| Compound | Symmetry | Theory | Result |
|---|---|---|---|
| AlBr₂F | Immm | r2SCAN+rVV10 | computed band gap 4.2 eV |
| Cu₃NaTe₂ | C2/m | r2SCAN meta-GGA | density 6.00 g/cm³; energy above competing phases 30 meV/atom; cohesive energy 3.20 eV/atom |
| MoTi₆Ge | P6̄m2 | a learned potential, harmonic, on a structure that the potential relaxed and DFT didn't | lowest optical phonon at Γ (negative if imaginary) by a learned potential 20 cm⁻¹; highest phonon at Γ without the LO shift by a learned potential 298 cm⁻¹; lowest phonon among the waves that double the cell (negative if imaginary) by a learned potential -29 cm⁻¹; most imaginary phonon (negative, or 0 if there is none) by a learned potential -29 cm⁻¹; top of the phonon spectrum by a learned potential 298 cm⁻¹ |
| RhAgRb₂I₆ | Fm3̄m | HSE06 hybrid DFT | computed least direct gap 0.62 eV |
| GaBaH₅ | P6₃mc | r2SCAN meta-GGA | net magnetic moment 0.0 μB/atom |
| Na5(CN2)2(N3) | Cm | HSE06 hybrid DFT | computed band gap 4.4 eV |
| SrScO₄B | Pnma | r2SCAN meta-GGA | formation energy -3.3 eV/atom |
| LuOI | P4/nmm | r2SCAN meta-GGA | hole mass in the heaviest direction 4.69 mₑ; holes' distance to the next band at their edge 0.21 eV; electrons' least distance to the next band, among the states near their edge 0.00 eV; holes' least distance to the next band, among the states near their edge 0.00 eV; mean hole mass within the layers in r2SCAN 0.47 mₑ |